Calculated properties

surface step IrF* + H* → Ir* + HF* on IrAl(110) terminated by both Al and Ir / harmonic transition-state theory on r2SCAN+rVV10//rev-vdW-DF2 (remark: the same calculation in rev-vdW-DF2 missed its lab check on barriers; the saddle is only one stage's, and another may be higher; DFT didn't follow the whole path) / log10 of the forward rate constant in s⁻¹ at 200 °C, per site at unit coverages -3.0 / log10 of the forward rate constant in s⁻¹ at 300 °C, per site at unit coverages -0.3 / log10 of the forward rate constant in s⁻¹ at 400 °C, per site at unit coverages 1.5 / log₁₀(k_−1/s⁻¹), reverse step, per site with θ = 1 for each reacting adsorbate, T = 300 °C 11.9
electron-induced dipolar dissociation of gaseous BH₃(NH₃) into H⁻ and BH₂(NH₃)⁺ / r2SCAN-D4//ωB97X-D3(BJ) (remark: not checked against measurements) / thermochemical threshold at 0 K 9.29 eV
gas-phase dissociation CuCp(N2)⁺ → Cu(N2)⁺ + Cp / ωB97M-V//ωB97X-D3(BJ) (remark: not checked against measurements; a structure keeps a stray imaginary mode) / dissociation energy at 0 K 2.48 eV
OH-terminated amorphous Ta₂O₅ (4.7 groups/nm²) with Mo(CO)₅* from Mo(CO)₆ adsorption (CO given off as the byproduct), reaction Mo(CO)5* + H2 → Mo(CO)4(H2)* + CO, 1.27 nm² cell, gas at 10 Pa / transition-state theory on optB88-vdW//r2SCAN+rVV10 (remark: not checked against measurements; one patch of a glass that a learned potential made; the adsorbed and transition states count from slightly different forms of the surface; the ligand could probably leave far faster unaided; the reference surface relaxed to a lower form; the saddle may be that of another motion; the slab has a lower form) / decadic logarithm of the rate coefficient in s⁻¹ for reaction out of the adsorbed state at 250 °C 3.2
gaseous Al(nPr)Cl⁻, anion of: chloro(propyl)aluminium / ωB97M-V//ωB97X-D3(BJ) / spin multiplicity of the ground state 1
amorphous indium gallium oxide with an atomic In:Ga ratio of 3:1, O atom (bonded to 3 In and 1 Ga at 1.97 to 2.22 Å), defect-free, quenched sample 3 / r2SCAN with semicore states (remark: such values missed their lab check; a learned potential made the glass) / C_Q (e²qQ/h) of ¹⁷O -2.89 MHz
FeSi-type cobalt monosilicide, zirconium atom occupying a cobalt lattice site / DFT (PBEsol) (remark: not checked against measurements) / lowest eigenvalue of the elastic dipole tensor (positive for lattice expansion) 22.6 eV / middle principal value of the elastic dipole tensor Pij (positive = expands the crystal) 22.6 eV / largest principal value of the elastic dipole tensor (positive for lattice expansion) 30.1 eV
wurtzite-structure AlN with 25% of its cation sites occupied by Cr, stress-free, one quasi-random Al36Cr12N48 cell / hybrid DFT (HSE06) (remark: not checked against measurements) / a 3.168 Å / c-axis length 4.896 Å
β-silicon nitride, boron atom occupying a silicon lattice site, in its lowest form at each charge / hybrid DFT (HSE06) (remark: not checked against measurements) / (0/−) acceptor level above the valence band 0.80 eV / shift per unit pressure of the (0/-1) defect level measured from the valence band edge, ET − EV -4 meV/GPa / shift per unit pressure of the (0/-1) trap depth measured from the conduction band edge, EC − ET 18 meV/GPa
titanium nitride (space group Fm3̄m), vacancies created by randomly removing Ti atoms, 5.8 per 100 lattice sites, or 12% of the Ti sites / DFT (PBEsol) / density 5.09 g/cm³ / (V − V_perfect)/V_perfect at equal number of lattice sites (uncertainty ≥ 0.5 pp) -1.5 %
a free-standing (210) film of 26 cation layers cut from rock salt (Fm-3m) MgO, bare / r2SCAN+rVV10 (remark: not checked against measurements) / mean effective coordination number CN_eff for cation plane 7 from the top surface and its counterpart from the bottom surface 6.0 / mean effective coordination number CN_eff for cation plane 8 from the top surface and its counterpart from the bottom surface 6.0 / mean effective coordination number CN_eff for cation plane 9 from the top surface and its counterpart from the bottom surface 6.0 / mean effective coordination number CN_eff for cation plane 10 from the top surface and its counterpart from the bottom surface 6.0 / mean effective coordination number CN_eff for cation plane 11 from the top surface and its counterpart from the bottom surface 6.0 / mean effective coordination number CN_eff for cation plane 12 from the top surface and its counterpart from the bottom surface 6.0
substrate-free HfO₂ film 6 cation layers thick, cut parallel to the (101) plane of the tetragonal P42/nmc crystal, indexed on a 3.6 × 3.6 × 5.2 Å cell, bare, doped with 1 Ti for Hf per 45 Å² cell, dopants in the middle layers / r2SCAN+rVV10 (remark: not checked against measurements) / average ECN of Ti 4.2 / average bond length around titanium 1.897 Å / avg. Ti partial charge (Bader) 2.32 e / mean bond-vector change far from the dopant atoms 0.05 Å
clean Si(001)-2×1, reaction Sn (second layer) + Si (top layer) → Sn (top layer) + Si (second layer) (direct exchange between the top two layers; the two bonded atoms swap places directly, with no adatom or vacancy to help), 2.36 nm² cell / r2SCAN+rVV10 (remark: a bare dimer is flat rather than buckled in some state) / ΔZPE‡ -0.04 eV / zero-point correction to ΔE_rxn 0.00 eV
scission of surface-bound SiCl₂CH₃ into surface-bound CH₃ and SiCl₂ on Ni(111) / r2SCAN+rVV10//rev-vdW-DF2 (remark: not checked against measurements) / energy of reaction with all species adsorbed separately 0.19 eV
N vacancy in a sandwich of monoclinic ZrO₂(010) between TiN(001) electrodes, 4.2 Å inside the electrode from interface 1, at a site bonded to 6 Ti, 9.2×10¹³ per cm² / hybrid DFT (HSE06) (remark: one site in one model; only its sign was checked against measurements) / ΔSBH for electrons (positive = increase in effective work function) -0.01 eV
gas-phase dissociative electron attachment e⁻ + GeMe2(NH2)2 → GeMe2(NH2)⁻ + NH2 / CCSD(T)//ωB97X-D3(BJ) (remark: not checked against measurements) / thermochemical threshold at 0 K 2.52 eV
platinum silicide (102) (space group Pnma), outer planes as cut: Pt/Si/Pt/Pt at depths of 0.0/0.1/0.7/1.3 Å, axes: 5.7 × 3.6 × 6.0 Å / RPBE//rev-vdW-DF2 (remark: not checked against measurements) / workfunction 4.51 eV [lab value: PtSi (Pnma): work function = 4.97 eV]
Au_3 cluster on the clean Ta-terminated θ-TaN(0001) surface, lowest heaped or upright form / DFT (PBEsol) / r_min(Au-Au) within the cluster 2.64 Å / shortest distance to a surface Ta atom 2.71 Å / cluster net charge from Bader analysis -1.41 e / Hirshfeld net spin population N↑ − N↓ of the cluster 0.0 Bohr magnetons / cluster–substrate binding energy excluding the relaxation of the detached cluster (positive = bound) 8.10 eV
second transition state in the aqueous cleavage of the Si-N bond of Si(OPO(OH)2)(OH)2-NHSiH3 (a cluster model of nitride in phosphoric acid) by OH⁻, 3 further explicit waters, etchant at 1 mol/L, associative path; at this point: Si-N breaks / B3LYP-D4/C-PCM / internuclear distance of the scissile Si–N bond to the leaving group 2.487 Å / imaginary frequency (absolute value) 148 cm^-1
O-vacancy defect in an a-In-Zn-O film composition of In:Zn = 1:3 (atomic), 153-atom sample no. 2, Fermi level at the conduction band minimum, against ½O2 / HSE06 (relaxed in HSE06) (remark: a learned potential made the glass; not checked against measurements) / formation energy at the most stable site in charge state +2 1.64 eV / formation energy at the most stable site in charge state 0 2.67 eV
Fe_Ti–V_O defect complex at the 180° (100) domain wall in tetragonal PbTiO₃, with a and b clamped to SrTiO3, charge +1, defect at (0.5, 0.5, 0.5) and (0.5, 0, 0.5) of the non-polar parent's cell, one defect per 65 Å² of wall / r2SCAN+rVV10 / minimum bond length at Fe in the minimum-energy configuration at the domain wall 1.88 Å / QTAIM (Bader) net charge of Fe at its lowest-energy position at the domain wall 1.77 e / magnetic moment of Fe (at its best place at the wall) 4.00 μB / minimum Fe bond length in the lower-energy domain 1.84 Å / Bader charge on Fe in the energetically favored domain 1.76 e / magnetic moment of Fe (in its preferred domain) 3.98 μB
thermal ALD of RuAl on Al-terminated RuAl(100) from Ru(tmm)(CO)3, then Al(N(CH3)2)3, then H2, doses: 10 Pa for 2 s then 100 Pa for 10 s then 100 Pa for 10 s, with 5 s purges, tmm: trimethylenemethane / a mean-field microkinetic model on rev-vdW-DF2 (worse than guessing on published processes) (remark: this model missed its lab check; growth from the precursor alone may be false; the model has no sink for the precursor's carbon, so any that stays limits growth; no growth of RuAl, with solid C favoured; that may be false, as this functional puts deposition too far uphill) / net growth per cycle of aluminum at a deposition temperature of 100 °C 0.00 atoms/nm² / net growth per cycle of ruthenium at a deposition temperature of 100 °C 0.00 atoms/nm²
amorphous gallium zinc oxide with an atomic Ga:Zn ratio of 2:1, Zn atom (bonded to 4 O at 1.93 to 2.05 Å), defect-free, quenched sample 1 / r2SCAN with semicore states (remark: such values missed their lab check; a learned potential made the glass) / ⁶⁷Zn NQCC (C_Q) -26.8 MHz
single Al adatom on a free-standing pristine 1H-TaS₂ monolayer, at the transition state for passing through / rev-vdW-DF2 / distance of the atom from the monolayer mid-plane 1.14 Å / Bader effective charge of Al, positive for electron loss 2.19 e / Al magnetic moment (Hirshfeld) 0.00 Bohr magnetons / total magnetic moment 0 Bohr magnetons / minimum Al–S distance 2.14 Å / minimum Al–Ta distance 2.79 Å